First-principles data

Formula, System, Method, Remark, Smallest-magnitude principal value of the ⁷³Ge hyperfine tensor [MHz], Intermediate-magnitude principal value of the ⁷³Ge hyperfine tensor [MHz], Principal component of A(⁷³Ge) with the largest absolute value [MHz]
alpha-quartz germanium oxide, "substitutional Hf on the Ge site, charge +1, spin 1/2, about C1 symmetry, nucleus: Ge with 4 O at 1.71 to 1.85 Å, 1.85 Å from the atom with the most spin", HSE, the isotropic part lacks core polarization, 10.7, 11.2, 12.1
hexagonal gallium(III) nitride, "vacancy on the N sublattice neighboring substitutional Ge on the Ga site, charge +1, spin 1/2, about C3v symmetry, nucleus: Ge with 3 N at 1.92 Å, part of the defect and with the most spin", HSE, the isotropic part lacks core polarization, -415, -415, -456